DFT (r2SCAN) predicts that an O atom (bonded to 1 In and 2 Ga; 3.49 Å from the defect) at an O vacancy holding one H (charge -1; as H on metal; the missing O was bonded to 1 In and 2 Zn; nearest metals Zn at 1.9 Å, In at 2.2 Å, Zn at 2.4 Å, Ga at 3.0 Å and Zn at 3.5 Å) in non-crystalline InGaZnO4 (remark: such values missed their lab check; a learned potential made the glass; metals trap two of the electrons, and in HSE06 such forms are almost never as stable as charge +1) has a ¹⁷O C_Q of 3.63 MHz and a ηQ of 0.38.
LAK on r²SCAN geometries gives an O atom (bonded to 4 Zn; 3.04 Å from the defect) at an O vacancy (charge +2; the missing O was bonded to 2 In and 1 Zn; nearest metals In at 2.3 Å, Zn at 2.3 Å, In at 2.7 Å, Zn at 2.8 Å and Zn at 2.9 Å) in amorphous indium-zinc oxide (1:3 In:Zn) (remark: such values missed their lab check; a learned potential made the glass; the sign means little, as η is near 1) a ¹⁷O C_Q of 3.00 MHz.